1. I41/amd YSi2 (001) with a R-3 Mo3Te4 (11-20) overlayer: r2SCAN+rVV10 work of separation per unit area 0.93 J/m2, smallest cross-interface atomic separation 2.59 Å, contact potential difference Φ(Mo3Te4) − Φ(YSi2) 0.67 eV